At the r2SCAN meta-GGA level, BiHgW2Nb2Ti2 [Cmcm, no. 63] shows a magnetization M of 0.0 μ_B/atom.
According to r²SCAN+rVV10, Ga5O6N [C2/m] has a magnetization M of 0.0 μ_B/atom.
According to HSEsol, Bi7K24BrCl48 [P-1, no. 2] has a magnetization M of 0.0 μ_B/atom.
At the r²SCANh level, Ta11AuY4O36 [P-1, no. 2] shows a magnetization M of 0.0 μ_B/atom.
According to r2SCAN meta-GGA, Al4Nb4Si4C11 [P3m1, no. 156] has a magnetization M of 0.0 μ_B/atom.
According to r²SCAN+rVV10, In2ZrSe2 [P-3m1] has a magnetization M of 0.0 μ_B/atom.
According to r2SCAN meta-GGA, ZnIrOsV [R-3m, no. 166] has a magnetization M of 0.0 μ_B/atom.
According to r2SCAN meta-GGA, Sc2WO6 [C2/c] has a magnetization M of 0.0 μ_B/atom.
At the r2SCAN meta-GGA level, Li4GeSiO6 [Pmn21, no. 31] shows a magnetization M of 0.0 μ_B/atom.
At the r2SCAN meta-GGA level, LuScAl19B42 [Pm] shows a magnetization M of 0.0 μ_B/atom.
At the r2SCAN meta-GGA level, HgCuW4Ta4 [C2/m, no. 12] shows a magnetization M of 0.0 μ_B/atom.
At the r²SCAN+rVV10 level, Hf15N16 [Im-3m] shows a magnetization M of 0.0 μ_B/atom.
According to r²SCAN+D4, α-As2Te3 has a magnetization M of 0.0 μ_B/atom.
According to r²SCANh, NaLaMg4Zn12N12 [P312] has a magnetization M of 0.0 μ_B/atom.
According to r²SCAN+rVV10, SnNaP [P3m1, no. 156] has a magnetization M of 0.0 μ_B/atom.
According to HSE06+D3, YRbSeS [R3m, no. 160] has a magnetization M of 0.0 μ_B/atom.
According to r²SCANh, Zn14Ni2Si17P31 [P2, no. 3] has a magnetization M of 0.0 μ_B/atom.
According to r2SCAN meta-GGA, MgCu6O8 [Fm-3m, no. 225] (remark: the magnetic order is undecided) has a magnetization M of 0.1 μ_B/atom.
At the r²SCAN+U+rVV10 level, W2Cs2O7 [Cmce, no. 64] shows a magnetization M of 0.0 μ_B/atom.
At the r²SCAN+rVV10 level, W2TaKTe3 [P21/m, no. 11] shows a magnetization M of 0.0 μ_B/atom.
According to r2SCAN meta-GGA, GaPtGe [P3m1, no. 156] has a magnetization M of 0.0 μ_B/atom.
According to r2SCAN meta-GGA, MoGd2O6 [C2/c, no. 15] (remark: the magnetic order is undecided) has a magnetization M of 0.0 μ_B/atom.
At the r2SCAN meta-GGA level, NaCsSbClF6 [Cmc21, no. 36] shows a magnetization M of 0.0 μ_B/atom.
At the r²SCAN+rVV10 level, Sn5Ru8Nb3Sr2 [I4/mmm, no. 139] shows a magnetization M of 0.0 μ_B/atom.